Within r2SCAN, monoclinic Ga₂InBa₈ in C2/m is found to have a states at the Fermi level of 0.52 per eV per atom.